[DFT (PBEsol)] trigonal YAgSeS in P3m1, No. 156, +1% biaxial strain parallel to (0001): calculated band gap = 1.51 eV
[DFT-LDA] rhombohedral SnB₂TiO₆ in R-3, No. 148, +0.8% biaxial strain parallel to (11-20): calculated band gap = 2.04 eV